VIr8Ni2 (space group C2/m), (1 0 0) surface plane, 19.5 Å slab by vdW-DF2 -> electron work function 4.50 eV
Zr4NbZn5 (space group P4/mmm), (110) surface, 7.1 Å film by r2SCAN -> electron work function 4.16 eV
TiFePt2 (space group I4/mmm), (1 0 0) surface plane, 7.7 Å slab by PBEsol (remark: doubtful) -> electron work function 4.73 eV
Mg2Ga (space group P-62m), (10-10) surface plane, 4.7 Å slab by r2SCAN -> electron work function 4.08 eV
MgYNiCu (space group F-43m), (1 1 0) surface plane, 6.9 Å slab by r2SCAN -> electron work function 3.38 eV
ScPd2In2 (space group P-3m1), (0001) surface, 10.9 Å film by r2SCAN -> electron work function 4.07 eV
PtNi3 (space group R-3m), (10-10) surface, 5.3 Å film by r²SCAN+rVV10 -> electron work function 4.82 eV
Fe2PdNi6, (001)-oriented slab, ~7 Å thick, indexed on the ordered crystal's axes by HSE06 (remark: doubtful: the cells may be in different spin or electronic states, so their differences needn't come from the stated change) -> electron work function 3.93 eV
BaRu2Ge2 (space group Fddd), (010) surface, 7.9 Å film by r²SCAN+SOC -> electron work function 3.80 eV
Ba3Zn4Ge2 (space group C2/m), (1 1 0) surface plane, 12.4 Å slab by r²SCAN+SOC -> electron work function 3.06 eV
Ti5Ru4Rh (space group P4/mmm), (1 1 0) surface plane, 8.6 Å slab by optB88-vdW -> electron work function 4.24 eV
Ti4NbGa3 (space group I4/mcm), (1 0 1) surface plane, 9.0 Å slab by HSE06 (remark: doubtful) -> electron work function 3.98 eV
Pd8Al2Sb (space group C2/m), (1 0 0) surface plane, 19.8 Å slab by BEEF-vdW -> electron work function 4.74 eV
Hf5TaRu6 (space group Immm), (0 0 1) surface plane, 6.8 Å slab by r²SCAN+SOC -> electron work function 4.41 eV
Mn3Pt2Ni5 (space group Pmmm), (110) surface, 8.4 Å film by HSE06 (remark: doubtful: the k-mesh, or the interpolation on it, may be too coarse) -> electron work function 4.41 eV
Au2Ag8Zn, (001) film, about 12 Å thick (on the ordered crystal's own axes), with Cu for the outermost Ag by r2SCAN -> electron work function 4.49 eV